Crystal & Space group & Method & Remark & Result \\
\hline
PbSnPAs & R3m & PET-MAD-S 1.6+D3(BJ) (machine-learned potential) & - & elastic stiffness coefficient c$_{11}$ 69.28 GPa; elastic stiffness coefficient c$_{12}$ 22.94 GPa; elastic stiffness coefficient c$_{13}$ 6.96 GPa; elastic stiffness coefficient c$_{33}$ 25.32 GPa; elastic stiffness coefficient c$_{44}$ -0.92 GPa \\
Ni & Im-3m & DFT-PBEsol & doubtful: the cell is unstable against strain in DFT & elastic stiffness coefficient c$_{11}$ 166.8 GPa; elastic stiffness coefficient c$_{12}$ 244.1 GPa; elastic stiffness coefficient c$_{44}$ 172.1 GPa \\
tetragonal lanthanum oxyfluoride & - & DFT-PBE & doubtful: the cell is unstable against strain in DFT & elastic stiffness coefficient c$_{11}$ 127.7 GPa; elastic stiffness coefficient c$_{12}$ 19.09 GPa; elastic stiffness coefficient c$_{13}$ 64.23 GPa; elastic stiffness coefficient c$_{33}$ 161.4 GPa; elastic stiffness coefficient c$_{44}$ -13.33 GPa \\
BaClI & F-43m & MACE-MPA-0 (machine-learned potential) & - & elastic stiffness coefficient c$_{11}$ 43.24 GPa; elastic stiffness coefficient c$_{12}$ 17.80 GPa; elastic stiffness coefficient c$_{44}$ -3.79 GPa \\
PbCdTe2 & P3m1 & PET-OMat-S (machine-learned potential) & - & elastic stiffness coefficient c$_{11}$ 33.80 GPa; elastic stiffness coefficient c$_{12}$ 18.84 GPa; elastic stiffness coefficient c$_{13}$ 20.41 GPa; elastic stiffness coefficient c$_{33}$ 40.25 GPa; elastic stiffness coefficient c$_{44}$ -3.63 GPa \\
WFeCo3Cu3 & P-4m2 & EAM (force field) & - & elastic stiffness coefficient c$_{11}$ 136.7 GPa; elastic stiffness coefficient c$_{12}$ 188.2 GPa; elastic stiffness coefficient c$_{13}$ 129.0 GPa; elastic stiffness coefficient c$_{33}$ 156.3 GPa; elastic stiffness coefficient c$_{44}$ 84.55 GPa \\
YAlP2 & P3m1 & PET-OMat-S (machine-learned potential) & - & elastic stiffness coefficient c$_{11}$ 81.59 GPa; elastic stiffness coefficient c$_{12}$ 40.20 GPa; elastic stiffness coefficient c$_{13}$ 48.90 GPa; elastic stiffness coefficient c$_{33}$ 106.0 GPa; elastic stiffness coefficient c$_{44}$ -5.93 GPa \\
Zr3Ge3N8 & R3 & DFT-PBE & doubtful: the cell is unstable against strain in DFT & elastic stiffness coefficient c$_{11}$ 116.3 GPa; elastic stiffness coefficient c$_{12}$ 118.1 GPa; elastic stiffness coefficient c$_{13}$ 133.3 GPa; elastic stiffness coefficient c$_{33}$ 228.4 GPa; elastic stiffness coefficient c$_{44}$ 37.07 GPa \\